First-principles data

At the rVV10 level, a neutral native Zr interstitial in trigonal ordered Hf0.8Zr0.2S2 (P-3m1) (60-atom cell, from the pure elements) shows an energy of formation of -1.32 eV.